Simulation summary

Crystal & Space group & Theory & Remark & Result \\
\hline
manganese copper fluoride (MnCuF$_6$) & R-3 & DFT-PBEsol & not the ground state & bulk modulus 34 GPa \\
BaHSI & P6$_3$mc & r²SCAN+D3(BJ)-ATM & - & electron effective mass 0.74 electron masses \\